Calculated properties

compound & space group & functional & remark & energy of mixing from HfSiO4 and GeSiO4 in the P21 structure [meV/atom] \\
\hline
monoclinic HfGeSi$_2$O$_8$ & P2$_1$ & PW91 & doubtful: it includes the strain energy of another functional's geometry & 5.539 \\